According to DFT (LDA), Ge substituting for P in SrAgP (P63/mmc) (1 in 8) (remark: doubtful: the moment doesn't fit the electron count, so bands are partly filled on this k-mesh) has a net spin moment of the cell of 0.518 μB and a largest spin moment on one atom of 0.121 μB. At the rVV10 level, a sheet of monoclinic RhBiBr6 (C2, no. 5) (layer number N = 1) shows an electron effective mass of 2.50 electron masses. At the hybrid DFT (HSE06) level, tetragonal Hg2CdMgS4 (P-4m2, no. 115) shows a lattice constant a of 4.152 Å, a density of 5.528 g/cm³, a mean distance to the nearest neighbour of 2.518 Å, a mean distance from Cd to its 4 nearest neighbours of 2.548 Å and a mean distance from Hg to its 4 nearest neighbours of 2.564 Å. According to DFT (PBEsol), tetragonal Ba4SbTe2Br (I4/mmm, no. 139) has an elastic constant C13 of 8.12 GPa, an elastic constant C33 of 61.50 GPa, an elastic constant C44 of 9.95 GPa, a Poisson's ratio (Hill average) of 0.262, a longitudinal speed of sound in a polycrystal of 3.158 km/s and a transverse speed of sound in a polycrystal of 1.793 km/s.